Simulation summary

## RuLaSi2 in No. 63, non-spin-polarized
r2SCAN results
density: 6.33 g/cm³
cohesive energy: 5.64 eV/atom
states at Fermi level: 0.683 per eV per atom